Computed values

| Compound | Symmetry | System | Theory | Remark | Result |
|---|---|---|---|---|---|
| tetragonal Si4Ti5 | No. 92 | zirconium on the titanium site (14-fold site), 1 of 20 replaced | HSE06 | - | DOS near EF (about ±0.4 eV) 0.452 states/eV per atom |
| Ti8Sn | I4/mmm | neutral C interstitial, 27-atom cell | HSE06 | - | DOS near EF (about ±0.4 eV) 0.704 states/eV per atom |
| tetragonal AlLa2Pd3Zn4 | No. 115 | - | BEEF-vdW | - | DOS near EF (about ±0.4 eV) 0.572 states/eV per atom |
| monoclinic AuPd | No. 12 | - | r2SCAN+SOC | doubtful: the average over energy may be far from the value at the Fermi level itself, and can even change the other way | DOS near EF (about ±0.4 eV) 0.828 states/eV per atom |
| CsCl-type AlFe | - | hafnium on the iron site, 1 of 16 replaced | MGGAC | doubtful | DOS near EF (about ±0.4 eV) 0.477 states/eV per atom; degree of spin polarisation around EF -14.82 %; total magnetic moment per cell 17.04 μB; largest on-site spin moment 2.180 μB |
| SrAu2ZnGa | I-4m2 | Cd substituting for Ga, 1 in 5 | HSEsol | - | DOS near EF (about ±0.4 eV) 0.396 states/eV per atom |
| tetragonal NbSeSi | No. 129 | neutral selenium vacancy, 48-atom simulation cell | rVV10 | - | DOS near EF (about ±0.4 eV) 0.471 states/eV per atom |
| In2GaAs2Sb | P-3m1 | Al substituting for Ga, 1 in 4 | HSE06 | - | DOS near EF (about ±0.4 eV) 0.372 states/eV per atom |
| tetragonal AsCuSiZr | No. 129 | - | HSE06 | - | DOS near EF (about ±0.4 eV) 0.150 states/eV per atom |
| TaV3Mn2Os2 | I4mm | - | MS-PBEl | - | DOS near EF (about ±0.4 eV) 0.841 states/eV per atom |
| monoclinic Ba2Ga10IrRh3 | No. 8 | - | r2SCAN | - | DOS near EF (about ±0.4 eV) 0.424 states/eV per atom; E_mix (ref. BaIr2Ga5 and BaRh2Ga5, both Immm) -0.155 meV atom⁻¹ |
| orthorhombic NbSSe3W | No. 31 | phosphorus on the sulfur site, 1 of 4 replaced | r2SCAN+D3(BJ) | - | DOS near EF (about ±0.4 eV) 0.405 states/eV per atom |
| CrB-type SiY | - | calcium on the yttrium site, 1 of 16 replaced | PBEsol | - | DOS near EF (about ±0.4 eV) 0.543 states/eV per atom |
| Sr5Tl3 | Fmmm | - | HSE06 | - | DOS near EF (about ±0.4 eV) 0.848 states/eV per atom |
| Au2Ag2In | R3m | neutral Au-on-Ag antisite (next to 9 Ag and 3 Au), 35-atom cell | r2SCAN | - | DOS near EF (about ±0.4 eV) 0.306 states/eV per atom |
| monoclinic AlAsGaN | No. 8 | - | HSE06 | - | DOS near EF (about ±0.4 eV) 0.035 states/eV per atom |